DFT results

AgBiCl₆Rb₂(100) [I4/m], thickness t = 3.7 Å / HISS / calculated smallest direct gap 1.296 eV
Cs₂SeTe₃Ti₂ [P1] / DFT-HSE06 / mean distance from Se to its 2 nearest neighbours 2.449 Å
CoFe₂Ni(112̄0) [R3m], thickness t = 3.7 Å / DFT (LDA) / net moment 2.02 μB/atom
CoMn₂V [Fm3̄m] / DFT-PBEsol (remark: doubtful; without LO-TO splitting) / top optical phonon 268 cm-1